Calculated properties

formula, symmetry, case, theory, remark, result
4H-silicon carbide, -, "F_i-V_Si associate, 4H polytype, charge 0, spin 3/2, on the hexagonal site of Si, about Cs symmetry, nucleus: C with 4 Si at 1.87 to 1.89 Å, 2.87 Å from the atom with the most spin, mean of 3 alike", HSE06, a state with opposed spins is lower; not HSE06's ground state, isotropic ¹³C hyperfine coupling a 6.27 MHz; axial ¹³C hyperfine coupling b (A∥ = a + 2b) 1.32 MHz; net spin on the atom (in its Voronoi cell) 0.035 electrons; net s spin on the atom (in its PAW sphere) 0.003 electrons; net p spin on the atom (in its PAW sphere) 0.019 electrons
diamond (carbon), -, "N_C defect, charge 0, spin 1/2, about C3v symmetry, nucleus: C with 4 C at 1.54 to 1.55 Å, 2.52 Å from the atom with the most spin, mean of 6 alike", HSE06, -, isotropic ¹³C hyperfine coupling a 9.43 MHz; axial ¹³C hyperfine coupling b (A∥ = a + 2b) 1.17 MHz; net spin on the atom (in its Voronoi cell) 0.009 electrons; net s spin on the atom (in its PAW sphere) 0.001 electrons; net p spin on the atom (in its PAW sphere) 0.005 electrons
diamond cubic silicon, -, "Sb_Si-C_Si associate, charge 0, spin 1/2, about C3v symmetry, nucleus: C with 3 Si at 1.94 Å and 1 Sb at 2.58 Å, part of the defect and with the most spin", r2SCAN on HSE06 geometries, in a test radical the isotropic part was over 25% off the all-electron value, isotropic ¹³C hyperfine coupling a 189 MHz; axial ¹³C hyperfine coupling b (A∥ = a + 2b) 25.7 MHz
alpha-alumina, R-3c, "C_O defect, charge +1, spin 1/2, about C1 symmetry, nucleus: C with 1 O at 1.56 Å and 3 Al at 1.94 to 2.06 Å, part of the defect and with the most spin", PBEsol on HSE06 geometries, this charge is never the stable one, isotropic ¹³C hyperfine coupling a 49.5 MHz; axial ¹³C hyperfine coupling b (A∥ = a + 2b) 64.4 MHz; net spin on the atom (in its Voronoi cell) 0.634 electrons
α-quartz SiO2, P3221, "C on Si's site next to Ge on Si's site, charge -1, spin 1/2, about C1 symmetry, nucleus: C with 4 O at 1.32 to 1.42 Å, part of the defect, 2.9 Å from the atom with the most spin", HSE06, this charge is never the stable one, isotropic ¹³C hyperfine coupling a -7.62 MHz; axial ¹³C hyperfine coupling b (A∥ = a + 2b) 1.44 MHz; net spin on the atom (in its Voronoi cell) 0.004 electrons; net s spin on the atom (in its PAW sphere) -0.001 electrons